{"formula": "Ba₂MgBi₂", "sg": "No. 36", "xc": "r2SCAN+rVV10", "remark": "doubtful: it includes the strain energy of another functional's geometry", "heat of formation [eV atom⁻¹]": -1.02}
{"formula": "Ti₂FeCo", "sg": "No. 123", "xc": "DFT (LDA)", "remark": "doubtful: it includes the strain energy of another functional's geometry", "heat of formation [eV atom⁻¹]": -0.48}
{"formula": "MnCo₂PdNi₄", "sg": "No. 47", "xc": "OFR2", "remark": "doubtful: it includes the strain energy of another functional's geometry", "heat of formation [eV atom⁻¹]": 0.01}
{"formula": "TiCoB2", "sg": "P21/c", "xc": "OFR2", "remark": "doubtful: it includes the strain energy of another functional's geometry", "heat of formation [eV atom⁻¹]": -0.56}
{"formula": "Ti7Rh6", "sg": "R-3m", "xc": "DFT-PBEsol", "heat of formation [eV atom⁻¹]": -0.60}
{"formula": "K₂In₂IBr₅", "sg": "No. 1", "xc": "DFT (r2SCAN)", "heat of formation [eV atom⁻¹]": -1.41}
{"formula": "Y₃Pd₂Cd", "sg": "No. 123", "xc": "RPA@r2SCAN", "heat of formation [eV atom⁻¹]": -0.73}
{"formula": "Fe6Si", "sg": "R-3m", "xc": "DFT (r2SCAN)", "remark": "doubtful: it includes the strain energy of another functional's geometry", "heat of formation [eV atom⁻¹]": -0.09}